formula; space group; case; method; remark; result
orthorhombic MgCdTe₂ (110); Pmc2₁, orthorhombic; 15.8 Å thick film; DFT-PBEsol; -; calculated lowest direct bandgap 1.724 eV
tetragonal BaPdTe (110); I4₁md, tetragonal; 11.4 Å thick film; DFT-PBEsol; -; EA 3.0 eV
triclinic YHf₂Zr₃N₆; P1̄, triclinic; neutral Zr-on-Hf antisite defect, vs. pure elements, 36 atoms/cell; DFT-HSE06; doubtful: it includes the strain energy of another functional's geometry; E_form -0.2 eV
InGaNAs; Cm; (010) surface, 9.2 Å film; DFT-HSE06; -; calculated lowest direct bandgap 0.323 eV
trigonal Hf₂ZrS₃Se₃; P31m, trigonal; -; r²SCAN+D3(BJ); -; calculated band gap 1.0 eV
ZrTiI₄; -; substitutional Ta impurity at the Zr site in a sheet, 1-in-6 replacement; DFT-r2SCAN; -; EA 3.6 eV
cubic TaCo₂In; Fm3̄m, cubic; -; SevenNet-0 (machine-learned potential); -; volume 15 Å³/atom
triclinic Y₄Zr₃O₁₂; P1̄, triclinic; -; DFT-r2SCAN; -; average electron effective mass 1.59 m_0
trigonal Mo₃SnS₆Se₂; P3m1, trigonal; substitutional P impurity at the S site (site 2 of 6), 1-in-18 replacement; rVV10; -; DOS near E_F (about ±0.4 eV) 0.146 states/eV per atom
tetragonal Ga₄AsSb₃; P4̄m2, tetragonal; substitutional Si impurity at the Ga site (next to 2 As and 2 Sb), 1-in-16 replacement; r²SCAN+rVV10; doubtful; energy of substitution 1.3 eV
orthorhombic SrCu₂O₃; Cmmm, orthorhombic; substitutional Cd impurity at the Sr site, 1-in-6 replacement; DFT-PBEsol; -; "length of lattice vector a 3.905 Å; b-axis lattice constant 11.41 Å; length of lattice vector c 3.434 Å; average bond length at the dopant site (8 nearest neighbors) 2.527 Å; per-atom volume change ΔV/V_0 -1.976 %"
monoclinic RbAgGaF₆; C2, monoclinic; -; DFT (LDA); doubtful: it includes the strain energy of another functional's geometry; E_f -2.3 eV per atom
Nb₃Se₂; -; neutral missing Nb atom (10-fold site) in a sheet, in the niobium-rich limit, using a cell of 45 atoms; DFT-r2SCAN; doubtful; E_form 2.1 eV
rhombohedral In₇AlAs₈; R3m, rhombohedral; neutral missing In atom (site 5 of 7), vs. pure elements, 48 atoms/cell; DFT-PBEsol; doubtful; E_form 3.1 eV
tetragonal Ag₄SnSe₅; I4/m, tetragonal; neutral missing Ag atom, 40-atom host supercell; DFT-r2SCAN; -; DOS near E_F (about ±0.4 eV) 0.434 states/eV per atom
CaAuZn3; Cmcm; -; DFT-r2SCAN; -; "length of lattice vector a 5.782 Å; b-axis lattice constant 11.48 Å; length of lattice vector c 5.772 Å; crystallographic density D_x 7.511 g/cc; average nearest-neighbor distance 2.666 Å; shortest interatomic distance d_min 2.546 Å"